First-principles data

At the r²SCAN+rVV10 level, Ca2LaYSe4 (P2/m) shows a hyperbolic window width of 0.00 eV and a ⟨ε2^inter⟩ (800–2500 nm) of 3.1.
According to r2SCAN, ScMoGe (Pnma) has a C44 of 107 GPa, a C55 of 80.0 GPa and a C66 of 113 GPa.
According to r²SCAN shifted to the HSE06 gap, Sr₂FeN₂ (C2/m) has a refractive index along the b axis at 589 nm of 2.86, a n at 589 nm along the indicatrix axis 21° from the crystallographic c axis of 3.07 and a 589 nm refractive index along an indicatrix axis inclined at 54° to a of 3.21.
According to r²SCAN+rVV10, K₃Pm₂TbSe₆ (C2/m) (remark: 4f levels left out) has an E_hull of 1 meV per atom and a crystallographic density Dx of 4.87 g/cc.
At the r2SCAN level, La₂PtAl₆Ge₄ (R-3m) shows a CIELAB lightness L* of 74, an a* of 5, a b* of 2 and a C* value in CIELAB color space of 5.
At the r2SCAN level, LaScPd₆ (P4/mmm) (remark: metallic, and in good metals electrons carry most of the heat) shows a ratio of bulk to shear moduli (K/G) of 2.56, a P-wave velocity VP of 4.54 km s⁻¹, a transverse sound velocity of 2.30 km s⁻¹, a mean sound velocity vm of 2.58 km s⁻¹, a θ_Debye of 298 K and a lower limit of lattice thermal conductivity of 0.77 W/(m K).
At the r²SCAN+rVV10 level, Cs₂K₁₂Se₇ (P-6) shows a mean atoms-in-molecules (AIM) charge on Cs of 0.76 e, a mean atoms-in-molecules (AIM) charge on K of 0.76 e and a mean atoms-in-molecules (AIM) charge on Se of -1.53 e.
At the r2SCAN level, BaLa2(TeO6)(O2) (P-1) shows an E_f of -2.50 eV/atom.
At the r2SCAN level, Sr3Ca2Ga2 (C2/m) shows a Ga magnetic moment of 0.08 μB.
At the r2SCAN level, SrPd₂GeSi (I4mm) (remark: metallic, and in good metals electrons carry most of the heat) shows a ratio of bulk to shear moduli (K/G) of 2.21, a P-wave velocity VP of 4.59 km s⁻¹, a transverse sound velocity of 2.44 km s⁻¹, a mean sound velocity vm of 2.73 km s⁻¹, a θ_Debye of 303 K and a lower limit of lattice thermal conductivity of 0.74 W/(m K).
At the r²SCAN shifted to the HSE06 gap+SOC level, BiAlO₃ (R-3c) shows an ordinary index no at 589 nm (E ⊥ c) of 2.71 and a refractive index along the c axis at 589 nm of 2.77.
According to r²SCAN+rVV10, Cs2TlSb2Cl9 (P-3m1) has a mean atoms-in-molecules (AIM) basin volume for Cs of 37.4 Å3, a mean atoms-in-molecules (AIM) basin volume for Tl of 36.2 Å3, a mean atoms-in-molecules (AIM) basin volume for Sb of 17.9 Å3 and a mean atoms-in-molecules (AIM) basin volume for Cl of 32.2 Å3.
At the r²SCAN+rVV10 level, NaY₂US₆ (R3) shows a splitting between the top valence band and the next same-spin band of 0.65 eV and an absolute energy difference between the majority- and minority-spin VBMs of 0.65 eV.
At the r²SCAN+rVV10 shifted to the HSE06 gap level, FrCuCl4 (C2/c) shows a n at 589 nm along the indicatrix axis 12° from the crystallographic c axis of 2.22, a refractive index along the b axis at 589 nm of 2.55 and a 589 nm refractive index along an indicatrix axis inclined at 28° to a of 4.34.
According to r²SCAN+U+rVV10, CsMn4Cl9 (I41/a) has a splitting between the top valence band and the next same-spin band of 0.00 eV.
At the r²SCAN+rVV10 level, GaNpSn₂Br₈ (P2/m) shows a mh* along [101] of 3.0 m_0.